We ran evGW0@r2SCAN on ordered PtGeTe0.5Se0.5 in P21, No. 4 and found that its calculated band gap is 0.85 eV.